First-principles data

r2SCAN ΔSCF on r2SCAN+rVV10 geometries gives a C atom (in C5H7O2; bonded to O and 2 C; one of 2 alike) of reacted acetylacetone (enol) (split into C5H7O2 (on Al) and H (on O)) on bare α-Al2O3 (0001) substrate (coverage 0.73 per nm²) (remark: not checked against measurements; other products may be lower; less sure, as electrons probably drifted into a level that the hole pulls down) a ΔE_B C 1s vs. gas-phase Hacac C bonded to O and 2 C (C–O 1.25 Å, C–C 1.43–1.50 Å) of -0.34 eV and a final-state (screening) part of the C 1s shift (relative to C bonded to O and 2 C in gaseous Hacac, C-O 1.25 Å, C-C 1.43 to 1.50 Å) of -1.24 eV.

PBEsol on HSE06 geometries gives an O vacancy (charge 0; 1.2 Å into the amorphous Al2O3 from the interface; nearest its centre are Al at 1.6 Å, Al at 1.7 Å and Al at 1.7 Å) in a stack of a-Al2O3-coated a-In3GaZn2O8 (remark: atoms' shifts narrowly missed their lab check; one small model of the interface) an initial-state contribution to the defect-induced Al 2p binding-energy shift of an atom 1.6 Å from the defect's center of 0.09 eV, an initial-state contribution to the defect-induced Al 2p binding-energy shift ΔE_B of an individual atom 1.7 Å from the defect center (algebraically lower of 2 distinct shifts at that distance) of 0.31 eV, a defect-induced Al 2p BE shift without final-state effects (one atom 1.7 Å from the defect center, higher signed value of the 2 site types there) of 0.47 eV, an initial-state contribution to the defect-induced O 1s binding-energy shift of an atom 2.3 Å from the defect's center of 0.80 eV, an initial-state contribution to the defect-induced O 1s binding-energy shift ΔE_B of an individual atom 2.7 Å from the defect center (algebraically lower of 2 distinct shifts at that distance) of 0.04 eV and a defect-induced O 1s BE shift without final-state effects (one atom 2.7 Å from the defect center, higher signed value of the 2 site types there) of 0.10 eV.

rev-vdW-DF2 gives the surface reaction CH3CH(CH3)O_ads → CH3C(CH3)O_ads + H_ads on single-crystal Pt(111) (remark: not checked against measurements) a reaction energy E_rxn, non-interacting separate adsorbates of -0.49 eV.

r2SCAN meta-GGA gives a Zn atom (bonded to 4 O; 3.99 Å from the defect) at interstitial H (charge -1; as H on metal; nearest metals Zn at 1.6 Å, In at 1.9 Å, Zn at 2.2 Å, Zn at 3.1 Å and In at 3.2 Å) in In-Zn-O in the amorphous phase (In:Zn at. ratio 1:5) (remark: not checked against measurements; a learned potential made the glass; usually not the lowest form at this charge; includes a lasting rearrangement of the glass; without the cell's charged background, about 0.2 eV higher per unit of positive charge; with the core hole its sign may differ) an initial-state chemical shift of the Zn 1s binding energy from its mean in the defect-free film of 0.22 eV and a Zn 1s binding energy shift in the initial-state approximation, relative to the same atom without the defect of 0.12 eV.

r2SCAN with HSE06 band edges gives a phosphorus substitutional on oxygen in rutile SnO2 (remark: a further charge may be stable; this method missed its lab check) a highest stable charge state of 7 e.

RPBE ΔSCF on r2SCAN+rVV10 geometries predicts that a surface Ir atom (bonded to 9 Ir, and to Cl and Mo of the adsorbate; 0.1 Å above the adsorbate-free surface's top heavy atom) beside the adsorbed product of the step MoCl5 → MoCl4* + Cl* on adsorbate-free Ir (111) facet (coverage 0.98 per nm²) (remark: its lab check passed, but had no case like this; the product may have lower forms) has a BE(Ir 4f7/2) relative to the Fermi edge with single-line experimental calibration of 60.50 eV and an Ir 4f7/2 binding energy shift relative to the substrate peak of -0.31 eV.

HSE06 hybrid DFT predicts that interstitial carbon close to the interface of Al2O3 with the (0001) face of 4H-SiC (1.7 Å into the 4H-SiC from interface 2, the C face, (000-1), of 4H-SiC against Al2O3, bonded to 2 C at charge +2, bonded to 2 C + 1 Si at charge -2) (remark: one site in one model; the defect moves or rebonds away from this site) has a total spin magnetic moment (q = -1) of 1 Bohr magnetons, a shortest bond length of the C atom, to C, charge state -1 of 1.532 angstrom, a net atomic charge on the C atom from IAO population analysis, charge state -1 of -0.36 e and a Hirshfeld spin moment of the C atom carrying the most spin, charge state -1 of 0.45 Bohr magnetons.

optB88-vdW//rev-vdW-DF2 predicts that the reaction NH* → H* + N* on Al/Cu-terminated η2-CuAl(001) (axes b < c < a) (remark: the same calculation in rev-vdW-DF2 missed its lab check) has a forward activation barrier from the adsorbed reactant of 1.77 eV.

r2SCAN+rVV10 gives the reaction Al (adatom) + Si (top layer) → Al (top layer) + Si (adatom) (an adatom's exchange into the top layer) on clean Si(001)-(2×1) (2.36 nm² cell) (remark: not checked against measurements; its electronic state is in doubt) a reaction energy of 0.40 eV.

r2SCAN+rVV10 predicts that a vacuum-separated HfO2 (011) slab containing 8 cation layers and constructed from the monoclinic structure (space group P21/c) (with 3 × (O added as a peroxide) on each face per 37 Å² cell) (remark: not checked against measurements) has a magnitude of the vacuum-level offset between the two faces of 0.01 eV.

r2SCAN meta-GGA predicts that Ge diffusion along the Σ3 (111)[1-10] symmetric tilt grain boundary in fcc Cu (remark: this method missed its lab check) has a Q ∥ [1-10] (incl. any defect formation) of 1.76 eV, a Q ∥ [11-2] (incl. any defect formation) of 1.76 eV, an activation energy difference relative to bulk diffusion, along the easiest direction of 0.01 eV and a ΔQ + E_seg for the direction of lowest activation energy, with ΔQ = Q_gb − Q_bulk of 0.00 eV.

harmonic transition-state theory on RPBE//rev-vdW-DF2 predicts that *CH2CH → *CH2C + *H on the Al/Ru-terminated RuAl(110) facet has a base-10 logarithm of the forward reaction rate constant in s⁻¹ at 200 °C of 10.4, a base-10 logarithm of the forward reaction rate constant in s⁻¹ at 300 °C of 11.0, a base-10 logarithm of the forward reaction rate constant in s⁻¹ at 400 °C of 11.4 and a log10 of the reverse rate constant in s⁻¹ at 300 °C, per site at unit coverages of 6.5.

r2SCAN with HSE06 band edges predicts that a lead substitutional on titanium in tetragonal BaTiO3 (remark: the perfect host is probably unstable at 0 K) has a zero-phonon line for hole capture in charge state -2 of 2.43 eV, a lattice reorganization energy λ (h⁺ capture, initial q = -2) of 0.78 eV, an average phonon energy ⟨ħω⟩ for hole trapping at a defect of charge -2 of 82 meV, a lower limit of the Huang-Rhys parameter for hole capture at q = -2 of 9.5, a classical barrier for nonradiative hole capture in charge state -2 of 0.87 eV and an emission FWHM at 300 K for hole capture in charge state -2 of 0.62 eV.

HISS gives a carbon self-interstitial in β-SiC (net spin 0 μB at charge +2 and 1 μB at charge +1) a ΔQ (+2/+1) of 1.09 amu^½ Å and a maximum atomic displacement between charge states +2 and +1 of 0.08 angstrom.

r2SCAN-D4/SMD//B3LYP-D4 gives H3PO4 etching of the In-O bond of the In(OH)2(H2O)-OZn(OH)(H2O)2 cluster (model of an In, Ga, Zn or Sn oxide, e.g. IGZO or ITO) in water (3 further explicit waters, etchant at 1 mol/L, a path on which the metal first binds the new group) (remark: this method missed its lab check; the change with temperature is unreliable; the metal has fewer neighbors than in many solids, so may react far more easily than its film; the metal may hold too few waters; ωB97M-V's barriers on metals are below measured ones; forms with a further bridge, which can be much lower, were left out) a log10 of the reaction rate per bond in 1/s from the Eyring equation at 160 °C with 1 M etchant of 9.3.

CCSD(T)//PBE0-D3(BJ) predicts that the gas-phase reaction InMe2(O2CH) → InMe2 + O2CH (remark: not checked against measurements; a large T1 diagnostic; the program warned about an electronic state) has a bond dissociation enthalpy at 298 K of 462.0 kJ mol⁻¹.

r2SCAN meta-GGA predicts that Zn at the (21-31) twin GB in Ru (hcp) (substituting for Ru, 3.21 solute atoms per nm²) has a shortest Zn–Ru interatomic distance of 2.63 angstrom, a Bader-analysis charge state of the zinc solute (negative = electrons gained) of 0.31 e and a segregation-induced normal expansion of the grain boundary, relative to the undecorated boundary of 0.05 angstrom.

optB86b-vdW on r2SCAN geometries predicts that scandium diffusion by exchange with a vacancy in MoSi2 in I4/mmm (on Mo's site, paired with a vacancy of Mo) (remark: the same calculation in r2SCAN missed its lab check; may not be converged with the cell's size; an upper bound) has a diffusion activation energy at constant vacancy concentration of 5.68 eV.

HSE06 + transition-state theory with r2SCAN prefactors gives Cl on O's site in amorphous In-Ga-Zn oxide (In:Ga:Zn = 5:1:3) (mean over sites) (remark: a learned potential made the glass; not checked against measurements; a lower hop is often missed; one hop doesn't show how mobile it is) a log₁₀(k/s⁻¹) for the lowest-barrier Cl hop to another site, q = +1, 100 °C of -4.3, a log₁₀(k/s⁻¹) for the lowest-barrier Cl hop to another site, q = +1, 250 °C of 0.6 and a log₁₀(k/s⁻¹) for the lowest-barrier Cl hop to another site, q = +1, 400 °C of 3.3.

transition-state theory with Eckart tunneling on PW6B95-D3(BJ)//ωB97X-D3(BJ) predicts that the gas-phase reaction BBr3 + CH3CH(CH3)OH → BBr2OCH(CH3)2 + HBr (remark: the same calculation in ωB97M-V missed its lab check on rates) has a log₁₀ of the rate coefficient in cm³ molecule⁻¹ s⁻¹ at 100 °C in the high-pressure limit of -15.9, a log₁₀ of the rate coefficient in cm³ molecule⁻¹ s⁻¹ at 200 °C in the high-pressure limit of -15.8, a log₁₀ of the rate coefficient in cm³ molecule⁻¹ s⁻¹ at 300 °C in the high-pressure limit of -15.7 and a log₁₀ of the rate coefficient in cm³ molecule⁻¹ s⁻¹ at 400 °C in the high-pressure limit of -15.6.

RPBE-D3//r2SCAN+rVV10 predicts that O3 on wurtzite ZnO(0001) fluorinated with 5.6 nm⁻² bridging F (coverage 0.92 per nm², intact) (remark: not checked against measurements; the gap nearly closes, so it's sensitive to the cell and method; the slab has an unscreened polarization field; a bond of the surface opens) has an adsorption energy E_ads (negative = exothermic) of -0.62 eV.

PBEsol on rescaled r2SCAN geometries predicts that brittle cleavage on a (100) plane containing an interstitial hydrogen layer in TiN in Fm-3m (2.79 H per nm² or 1 per 4 primitive cells of the plane, neutral cell, cut between atomic planes 2.12 Å apart, with Ti and N outermost on both sides) (remark: not checked against measurements) has a change in unrelaxed cleavage energy per H atom with respect to the pristine crystal of -0.85 eV, a critical stress σ_c for rigid cleavage, estimated at the r²SCAN peak-stress opening of 29.4 GPa and a relative change in maximum cleavage stress with respect to the pristine crystal, estimated at the separation where the r²SCAN traction peaks of -12.3 %.

ωB97M-V/C-PCM//B3LYP-D4 with no outer waters gives the aqueous ligand substitution [Ir(H2O)6]³⁺ + C2H8N2 → [Ir(C2H8N2)(H2O)4]³⁺ + 2 H2O (ligand, in any protonation state: ethylenediamine) (remark: the same calculation in ωB97M-V/SMD missed its lab check) a decadic logarithm of the complexation constant at 25 °C of 39.7.

PBEsol on HSE06 geometries predicts that a pair made of the magnesium vacancy and a nitrogen substitutional on oxygen in MgO in Fm-3m (charge +1, spin 1, about Cs symmetry, nucleus: O with 1 N at 1.30 Å and 4 Mg at 2.16 to 2.45 Å, 1.3 Å from the atom with the most spin) has an isotropic ¹⁷O HFCC of -5.38 MHz, a ¹⁷O anisotropic HFCC A_aniso (A∥ = A_iso + 2A_aniso) of 15.5 MHz, a ¹⁷O NQCC of -9.12 MHz and a Voronoi atomic spin population ρ of 0.362 electrons.

DFT (PBEsol) predicts that the band of the O-H stretch of OH bonded to Ga (one mode per cell) at the reacting site before the step O-GaMe2* + H2O → O-GaMe(OH)* + CH4 (earlier: GaMe3 binds at O-H and loses Me as CH4) on amorphous InGaZnO4 surface with 6.9 OH groups per nm² (1.2 nm² cell) (remark: one small patch, and a learned potential made the glass) has an average length of the bonds undergoing the stretching vibration of 0.971 angstrom.

collision-limit rate theory on CCSD(T)//ωB97X-D3(BJ) gives the insertion channel of the gas-phase SiF2 + HfI4 reaction leading to Hf(SiF2I)I3 (remark: the same calculation in ωB97M-V missed its lab check on rates; no saddle was found, and the real rate may be far lower; may be far slower at low pressure; the bond is only partly broken in the product) an upper bound on log10(k_∞/cm³ molecule⁻¹ s⁻¹) at 100 °C of -9.7, an upper bound on log10(k_∞/cm³ molecule⁻¹ s⁻¹) at 200 °C of -10.1, an upper bound on log10(k_∞/cm³ molecule⁻¹ s⁻¹) at 300 °C of -10.6 and an upper bound on log10(k_∞/cm³ molecule⁻¹ s⁻¹) at 400 °C of -11.0.

PBEsol ΔSCF on HSE06 geometries gives an O atom (bonded to 4 Hf at 2.17 to 2.24 Å; 3.1 Å from the defect's centre; 2.6 Å into the monoclinic HfO2 from the interface) at an O vacancy (charge -1; spin moment 1 μB; 0.8 Å into the monoclinic HfO2 from the interface) in a stack of amorphous SiO2 with a monoclinic HfO2(001) overlayer (remark: atoms' shifts narrowly missed their lab check; one small model of the interface) an O 1s core-level shift in the initial-state approximation, with respect to the same atom in the absence of the defect of -0.22 eV and an O 1s ΔBE, final-state part (with defect minus without, same atom) of -0.02 eV.

RPBE ΔSCF on r2SCAN+rVV10 geometries gives a C atom (in C13H17HfO; bonded to 3 H and C; 4.8 Å above the adsorbate-free surface's top heavy atom) of reacted Hf(MeCp)2Me(OMe) (split into C13H17HfO (on Mo and O) and CH3 (on Mo)) on Mo(110) slab with a p(2×1) array of O adatoms in threefold-coordinated hollows (½ monolayer) (coverage 0.55 per nm²) (remark: not checked against measurements; other products may be lower; the hole is probably overscreened in this small cell; a charge-transfer final state, so the main line may lie higher) a core-level C 1s binding-energy shift (relative to C bonded to 3 H and C in gaseous Hf(MeCp)2Me(OMe), after adding the adsorbate-free surface's work function) of 0.46 eV.

r2SCAN with HSE06 band edges predicts that interstitial Mn in zinc-blende BP in F-43m (in the growth that favours it most, with chemical potentials relative to the elements of -0.68 eV for Mn) (remark: a lower state may be missing; not checked against measurements) has an E_form at the VBM (q = +2) of 3.42 eV, an E_form at the VBM (q = +1) of 3.58 eV, an E_form at the VBM (q = 0) of 4.42 eV, an E_form at the VBM (q = -1) of 5.92 eV, an E_form at the VBM (q = -2) of 8.84 eV and a formation energy (E_F = E_g/2) of 4.42 eV.

r2SCAN meta-GGA gives diffusion of the pair of substitutional Ag and a vacancy on Ni sites along the Σ3 (111)[1-10] symmetric tilt grain boundary in CsCl-type NiAl (remark: not checked against measurements) an E_seg relative to the same defect in bulk NiAl (negative = bound) of -0.89 eV.

PBEsol on r2SCAN+rVV10 geometries predicts that (La, Na) co-doped Ruddlesden-Popper Sr5Ti4O13 (1 La and 1 Na on Sr sites per 2 formula units) (lowest arrangement found, stress-free, space group P1, the ideal Ruddlesden-Popper cell's axes a ≤ b) (remark: this method missed its lab check) has a high-frequency dielectric constant along a of 5.76, an ε_∞ (E ∥ b) of 5.76 and an electronic (ion-clamped) permittivity along c of 5.32.

HISS predicts that the germanium vacancy in rutile GeO2 in P42/mnm (net spin 1 μB at charge -1 and 2 μB at charge -2, in a metastable form at charge -1) (remark: may be a broken-symmetry spin state) has a ΔQ (-1/-2) of 2.25 amu^½ Å and a maximum atomic displacement between charge states -1 and -2 of 0.17 angstrom.